Calculated properties

When C19H15NOS2 [P21] is calculated with r2SCAN+rVV10, the mean Bader basin volume (C) is 10.6 Å³, the mean Bader basin volume (H) is 6.4 Å³, the mean Bader basin volume (O) is 18.3 Å³, the mean Bader basin volume (N) is 14.5 Å³ and the mean Bader basin volume (S) is 25.1 Å³. When HfPd<sub>2</sub>Sc [P4/mmm] is calculated with DFT (r2SCAN), the interband ε2 (3 eV) is 3.8 and the interband ε2 (5 eV) is 13. We ran hybrid DFT (HSE06) on CeO<sub>12</sub>Tl<sub>2</sub>U<sub>3</sub> [R-3m] and found that its theoretical band gap is 3.52 eV. We ran DFT (r2SCAN) on ordered Ta<sub>0.2</sub>Nb<sub>0.8</sub>Mn [P4/mmm] (remark: metallic, and in good metals electrons carry most of the heat) and found that its bulk over shear modulus is 2.14, its longitudinal sound speed is 6.29 km/s, its transverse sound speed is 3.38 km/s, its mean sound speed is 3.77 km/s, its Debye temperature is 464 K and its minimum lattice thermal conductivity is 1.2 W/(m K). We ran r2SCAN+rVV10 on Cs<sub>2</sub>I<sub>6</sub>Rb<sub>3</sub>Tl [C2/m] and found that its mean Bader charge (Cs) is 0.80 e, its mean Bader charge (Rb) is 0.82 e, its mean Bader charge (Tl) is 0.62 e and its mean Bader charge (I) is -0.78 e. We ran r2SCAN+rVV10 shifted to the HSE06 gap on Ba2BiInSe5 [Cmc21] and found that its refractive index at 589 nm (along a) is 3.20, its refractive index at 589 nm (along b) is 2.99 and its refractive index at 589 nm (along c) is 3.09. When NbTa<sub>3</sub>W [C2/m] is calculated with DFT (r2SCAN), the theoretical band gap is 0.00 eV. When HNpPPt [P3m1] is calculated with DFT (r2SCAN), the wavelength (dip in reflectance) is 520 nm and the reflectance (dip in reflectance) is 37 %. We ran DFT (r2SCAN) on SrMgCo2Ge2 [P-3m1] (remark: metallic, and in good metals electrons carry most of the heat) and found that its bulk over shear modulus is 1.33, its longitudinal sound speed is 4.95 km/s, its transverse sound speed is 3.03 km/s, its mean sound speed is 3.35 km/s, its Debye temperature is 378 K and its minimum lattice thermal conductivity is 0.88 W/(m K). When Rb2AcReN4 [Pmn21] is calculated with DFT (r2SCAN), the field gradient Vzz (Rb) is 8.30 ×10²¹ V/m², the field gradient's asymmetry (Rb) is 0.94, the quadrupole coupling size (Rb) is 26.8 MHz, the highest NQR line (Rb) is 15.3 MHz, the field gradient Vzz (Ac) is 13.2 ×10²¹ V/m² and the field gradient's asymmetry (Ac) is 0.45. We ran DFT (r2SCAN) on As<sub>2</sub>BaNbRu [I-4m2] and found that its states at the Fermi level per eV per atom of its element (Ba 5d) is 0.23, its states at the Fermi level per eV per atom of its element (Nb 4d) is 0.91, its states at the Fermi level per eV per atom of its element (Ru 4d) is 0.92, its states at the Fermi level per eV per atom of its element (As 4s) is 0.017 and its states at the Fermi level per eV per atom of its element (As 4p) is 0.18. When Al<sub>2</sub>Si<sub>2</sub>Yb [P-3m1] is calculated with DFT (r2SCAN), the electrons per atom (filled shells, Yb 5d) is 1.9, the band centre from the Fermi level (filled shells, Yb 5d) is -3.86 eV, the electrons per atom (filled shells, Yb 4f) is 13.7, the band centre from the Fermi level (filled shells, Yb 4f) is -0.27 eV, the electrons per atom (filled shells, Al 3p) is 1.9 and the band centre from the Fermi level (filled shells, Al 3p) is -4.61 eV. When TiTaMoRh [F-43m] is calculated with DFT (r2SCAN), the absorption of a small sphere in water (400 to 700 nm) is 7.5 μm²/μm³ and the absorption of a small sphere in water (700 to 1350 nm) is 3.0 μm²/μm³. When CuPd3O6 [Cmmm] is calculated with r2SCAN+U, the mean Bader charge (Cu) is 1.26 e, the mean Bader charge (Pd) is 1.33 e and the mean Bader charge (O) is -0.87 e. We ran r2SCAN+U on USrKCl6 [P-31c, #163] and found that its site moments (U) is 2.72 μB. We ran r2SCAN+rVV10 on Ag<sub>3</sub>MgSb<sub>4</sub>Sr<sub>2</sub> [P-4m2] and found that its mean interband ε2 from 800 to 2500 nm is 3.0.